## Au2K2RbCsSb2 in Pm, no. 6, -0.5% biaxial strain in the (001) plane
r²SCAN results
distance from Au to its farthest first-shell neighbor: 2.659 Å
relative change in the (001) interplanar spacing: 0.759 %

## PtAu5 in Cmmm, -2.4% biaxial strain in the (100) plane
r²SCAN results
distance from Au to its farthest first-shell neighbor: 2.953 Å
relative change in the (100) interplanar spacing: 3.649 %

## AuKRbAs in Ama2, no. 40, at 1.5 GPa
r²SCAN results
distance from Au to its farthest first-shell neighbor: 2.499 Å
volume change: -5.979 %

## AuTlBr4 in C2/m, -2.25% biaxial strain in the (010) plane
r2SCAN+rVV10 results
distance from Au to its farthest first-shell neighbor: 2.452 Å
relative change in the (010) interplanar spacing: 1.293 %

## AuZrCl6 in P-1, no. 2, -2% biaxial strain in the (010) plane
r2SCAN+D3(BJ) results
distance from Au to its farthest first-shell neighbor: 2.431 Å
relative change in the (010) interplanar spacing: 1.822 %

## AuNa4IBrCl in P2/m, no. 10, -0.8% uniaxial strain along [001]
r²SCAN results
distance from Au to its farthest first-shell neighbor: 3.030 Å
avg. transverse strain εT: 0.239 %

## BaAu2P4 in Fddd, -1% biaxial strain in the (010) plane
HSE results
distance from Au to its farthest first-shell neighbor: 2.359 Å
relative change in the (010) interplanar spacing: 1.247 %

## InAg8Au2Sb in C2/m, no. 12, at 5 GPa
r²SCAN results
distance from Au to its farthest first-shell neighbor: 2.984 Å
volume change: -4.355 %